We ran r2SCAN on Na2PtO2 (space group Immm) and found that its Pt 5d orbital occupancy per atom is 8.4, its mean energy of the filled platinum 5d states measured from the valence band edge is -2.65 eV, its O 2p orbital occupancy per atom is 5.1 and its mean energy of the filled oxygen 2p states measured from the valence band edge is -3.96 eV. When NiCo2MnTe6 (space group R3) is calculated with r2SCAN, the Te 5s orbital occupancy per atom is 1.9, the tellurium 5s band centre (filled states only, Fermi level at zero) is -11.77 eV, the Te 5p orbital occupancy per atom is 4.3 and the tellurium 5p band centre (filled states only, Fermi level at zero) is -3.52 eV. We ran r2SCAN on Y5AuAl4 (space group P4/mmm) and found that its Y 4d orbital occupancy per atom is 2.2, its yttrium 4d band centre (filled states only, Fermi level at zero) is -2.30 eV, its Au 5d orbital occupancy per atom is 9.6, its gold 5d band centre (filled states only, Fermi level at zero) is -5.12 eV, its Al 3p orbital occupancy per atom is 2.2 and its aluminum 3p band centre (filled states only, Fermi level at zero) is -2.28 eV. When AcGeIrO6 (space group P-31c) is calculated with r2SCAN, the Ac 6d orbital occupancy per atom is 0.9, the mean energy of the filled actinium 6d states measured from the valence band edge is -4.27 eV, the Ac 5f orbital occupancy per atom is 0.4, the mean energy of the filled actinium 5f states measured from the valence band edge is -3.68 eV, the Ge 4s orbital occupancy per atom is 0.6 and the mean energy of the filled germanium 4s states measured from the valence band edge is -8.24 eV.